Computed values

Crystal	Space group	Case	Theory	Remark	Result
bixbyite Y₂O₃	-	Ni substituting for Y (Ni_Y), Y site with 6 O ligands, mean bond length 2.28 Å, net spin moment 1 μB when the charge is -2 and 0 μB when it is -3, metastable geometry at charge -2	HISS	it has rearranged away from the named sites; a lower electronic state was found; such values missed their lab check	vertical electron photoionization energy of the defect in charge state -3 1.52 eV
bixbyite In₂O₃	Ia3̄	Na substituting for In (Na_In), In site with 6 O ligands, mean bond length 2.18 Å, net spin moment 1 μB when the charge is -1 and 0 μB when it is -2	r²SCAN	one charge is never the lowest (negative U); the host also self-traps holes; such energies were too low in their lab check	vertical optical ionization energy, hole to the valence band, initial charge state -1 0.90 eV
anatase TiO₂	-	Ni substituting for Ti (Ni_Ti), total magnetic moment 1 μB for q = +1 and 0 μB for q = 0	HSE06	the same atoms are lower as another defect; a lower electronic state was found; the host also self-traps holes; such energies were too low in their lab check	vertical optical ionization energy, hole to the valence band, initial charge state +1 2.19 eV
wurtzite AlN	-	Co substituting for Al (Co_Al), total magnetic moment 3 μB for q = -1 and 2 μB for q = -2	r²SCAN	such energies were too low in their lab check	vertical electron photoionization energy of the defect in charge state -2 0.87 eV; vertical emission energy for radiative hole capture at charge state -2 4.04 eV
A-type La₂O₃	-	C substituting for O (C_O), M_tot = 1 μ_B at q = +5, M_tot = 0 μ_B at q = +4, metastable state at q = +5	HSE06	it has rearranged away from the named sites; one charge is never the lowest (negative U); an unsure charge correction; the host also self-traps holes; such energies were too low in their lab check	vertical optical ionization energy, hole to the valence band, initial charge state +5 2.16 eV
monoclinic HfO2	P21/c	Sc on Hf's site next to a vacancy of O, on the O site with 3 Hf neighbours at a mean 2.08 Å, net spin 1 μB at charge 0 and 0 μB at charge -1, in a metastable form at charge -1	r²SCAN	such energies were too low in their lab check	vertical electron photoionization energy of the defect in charge state -1 1.68 eV
alpha-BeO	-	B substituting for Be (B_Be), total magnetic moment 0 μB for q = +1 and 1 μB for q = 0	HSE06	one charge is never the lowest (negative U); such energies were too low in their lab check	vertical electron photoionization energy of the defect in charge state 0 5.31 eV; vertical emission energy for radiative hole capture at charge state 0 4.25 eV
4H-SiC	P6₃mc	defect pair of a Si antisite on the C site and a C vacancy defect (Si_C–Vac_C), hk configuration on C sites, total magnetic moment 0 μ_B for q = 0 and 1 μ_B for q = -1	HSE06	such energies were too low in their lab check	vertical electron photoionization energy of the defect in charge state -1 0.92 eV; vertical emission energy for radiative hole capture at charge state -1 2.22 eV
ordered Hf₀.₅Zr₀.₅O₂	Pc	defect pair of an O vacancy defect and the H interstitial (Vac_O–Hᵢ), at an O site coordinated by 2 Hf and 2 Zr (mean distance 2.19 Å), magnetic moment 0 μB in charge state -1 and 1 μB in charge state -2, metastable configuration in charge state -2	r²SCAN	one charge would lose its carrier to a band; such energies were too low in their lab check	vertical electron photoionization energy of the defect in charge state -2 0.71 eV
α-quartz GeO2	P3121	interstitial H, net spin 1 μB at charge 0 and 0 μB at charge -1	HISS	one charge is never the lowest (negative U); such values missed their lab check	vertical electron photoionization energy of the defect in charge state -1 4.66 eV; vertical emission energy for radiative hole capture at charge state -1 2.25 eV
baddeleyite (ZrO₂)	-	Y substituting for Zr (Y_Zr), M_tot = 2 μ_B at q = +1, M_tot = 1 μ_B at q = 0, metastable state at q = 0	HISS	the same atoms are lower as another defect; the host also self-traps holes; such values missed their lab check	vertical optical ionization energy, hole to the valence band, initial charge state +1 2.43 eV
β-Si₃N₄	-	defect pair of Ti substituting for Si and a N vacancy defect (Ti_Si–Vac_N), N site with 3 Si ligands, mean bond length 1.74 Å, net spin moment 1 μB when the charge is -2 and 2 μB when it is -3	HSE06	the spin is unsure; such energies were too low in their lab check	vertical electron photoionization energy of the defect in charge state -3 0.91 eV; vertical emission energy for radiative hole capture at charge state -3 4.86 eV
β-Ga₂O₃	C2/m	defect pair of Ca substituting for Ga and the H interstitial (Ca_Ga–Hᵢ), Ga site with 6 O ligands, mean bond length 2.00 Å, net spin moment 1 μB when the charge is +1 and 0 μB when it is 0	HSE06	the host also self-traps holes; such energies were too low in their lab check	vertical optical ionization energy, hole to the valence band, initial charge state +1 1.80 eV
h-BN	P6₃/mmc	Al substituting for B (Al_B), total magnetic moment 0 μB for q = 0 and 1 μB for q = -1	HISS	one charge is never the lowest (negative U); such values missed their lab check	vertical electron photoionization energy of the defect in charge state -1 2.54 eV; vertical emission energy for radiative hole capture at charge state -1 3.72 eV